Simulation summary

Calculations on a neutral fluorine vacancy defect in CsSnF2Br in Cm (35-atom cell) with r2SCAN meta-GGA yield a net spin moment of the cell of 0.998 μB and a largest spin moment on one atom of 0.330 μB.
Calculations on a neutral selenium vacancy defect in Cd2Zn2S3Se in Amm2 (32-atom cell) with r2SCAN meta-GGA yield a mean outward shift of the defect site's first shell of neighbours of -0.198 Å and a largest shift of a host atom of 0.692 Å.
With MACE-MPA-0 (machine-learned potential), we obtain for ZnCd7S2Se4Te2 in Imm2 a formation energy of -0.6 eV per atom.
Calculations on HfTa3WC5 in I4mm with r2SCAN meta-GGA yield a density of states within about 0.2 eV of the Fermi level of 0.313 states/eV per atom.
Calculations on Ba2IrO6 in Fm-3m with SevenNet-l3i5 (machine-learned potential) (remark: without LO-TO splitting) yield a highest zone-center phonon of 671 cm⁻¹.
With vdW-DF3-opt2, we obtain for a Si4C(11-20) slab in R-3m (3.5 Å film) (remark: doubtful) a density of states within about 0.2 eV of the Fermi level of 0.251 states/eV per atom.
With r2SCAN meta-GGA, we obtain for Ra2Bi3SbO12 in C2 an energy of mixing from RaBi2O6 and RaSb2O6 in the P-31m structure of 2.622 meV/atom.
With HSE06 hybrid DFT, we obtain for chalcopyrite AgGaSe2 a calculated widest gap near the Fermi level of 1.389 eV and a calculated gap between filled and empty levels of 1.389 eV. Measurements on it find a band gap of 1.83 eV.
Calculations on Hf2PSe2 in R-3m with vdW-DF3-opt1 yield a density of states within about 0.4 eV of the Fermi level of 0.295 states/eV per atom.
With r2SCAN meta-GGA, we obtain for a zinc atom occupying a copper lattice site (7-fold site) in SrHfCu4Al2 in P-6m2 (1 in 16) a substitution energy of -0.1 eV.
With r2SCAN meta-GGA, we obtain for a Hf4C2AsSe(11-20) slab in P-6m2 (6.8 Å film) a work function of 3.8 eV.
Calculations on a neutral tin-on-selenium antisite defect in Sc4SnC2Se in P-6m2 (32-atom cell) with DFT (PBEsol) yield a density of states within about 0.4 eV of the Fermi level of 0.311 states/eV per atom.
Calculations on a SnGeSi(010) slab in Imma (6.3 Å film, hydrogen-capped) with HSE06 hybrid DFT yield a calculated smallest direct gap of 0.915 eV.
With optB88-vdW, we obtain for a bromine atom occupying a selenium lattice site in Pd3Se2 in R3 (1 in 14) a density of states within about 0.4 eV of the Fermi level of 0.419 states/eV per atom.
With HSE06 hybrid DFT, we obtain for a neutral S vacancy (site 1 of 6) in CdHgZn4S6 in P3m1 (36-atom cell) a calculated widest gap near the Fermi level of 2.342 eV and a calculated gap between filled and empty levels of 2.342 eV.
Calculations on a neutral Ge-on-Rh antisite in SrRhGe3 in I4mm (25-atom cell) with BEEF-vdW yield a density of states within about 0.4 eV of the Fermi level of 0.343 states/eV per atom.
Calculations on Ta4N3 in Fmmm with HSE06 hybrid DFT yield a density of states within about 0.4 eV of the Fermi level of 0.254 states/eV per atom.
With N12-SX, we obtain for a LaIrPtSi2(100) slab in P4/nmm (6.3 Å film) a work function of 3.8 eV.
Calculations on As substituting for Ni (site 1 of 2) in CaNi4O8 in R-3m (1 in 8) with r2SCAN+rVV10 yield a net spin moment of the cell of 5 μB and a largest spin moment on one atom of 1.691 μB.
With HSE06 hybrid DFT, we obtain for a GaBi2(110) slab in I4/mmm (13.2 Å film) a density of states within about 0.2 eV of the Fermi level of 0.344 states/eV per atom.
With HSE06 hybrid DFT, we obtain for Au3TaSe3S in R3m a formation energy of -0.4 eV per atom.
With HSE06 hybrid DFT, we obtain for an antimony atom occupying a tin lattice site in stannite Cu2ZnSnSe4 (1 in 4) (remark: doubtful: it includes the strain energy of another functional's geometry) a substitution energy of 1.4 eV.
With r2SCAN meta-GGA, we obtain for Sr2AgZn in P4/mmm a formation energy of -0.2 eV per atom.
With r2SCAN+D3(BJ)-ATM, we obtain for a neutral Ta interstitial in NaTaN2 in I-42d (32-atom cell, from the pure elements) a formation energy of 4.1 eV.